Os2Mg4LiH13 [P6_3/mmc], (10-10) facet, terminated by a half layer of Mg4H6, with 4 H beneath by r²SCAN => filled surface states above valence top 0.10 eV, empty surface states below conduction bottom 0.34 eV, tensile surface stress averaged over directions 0.7 N/m
β-Ga2O3 [C2/m], C on O's site next to Ti on Ga's site by r²SCAN (remark: the host may rearrange around C_O–Ti_Ga(+5); C_O–Ti_Ga(+5) may not be converged) => transition level above valence band (+5/+3) 0.80 eV
Y6N5 [C2/m], neutral Y vacancy (V_Y), site 8j at 0.24 0.17 0.25, Y-rich by r²SCAN => unrelaxed formation energy 5.86 eV
Mo2RuSe4 [P-1], Br-on-Se substitution (Br_Se), site 2i at 0.28 0.79 0.78 by DD-RSH-CAM => transition level above valence band (+1/0) 0.87 eV, transition level below conduction band (+1/0) 0.03 eV